Simulation summary

DFT (r2SCAN) run on orthorhombic CsBaVO4 (Pnma, no. 62) finished: ρ = 4.97 g/cm^3, formation energy ΔE_cp relative to the most competing phases = -16 meV per atom, cohesion energy = 5.54 eV atom⁻¹
DFT (r2SCAN) run on tetragonal Ag5Ga6O12 (I-4, no. 82) finished: ρ = 6.04 g/cm^3, formation energy ΔE_cp relative to the most competing phases = 121 meV per atom, cohesion energy = 4.19 eV atom⁻¹, electronic density of states at the Fermi level N(E_F) = 0.34 per eV per atom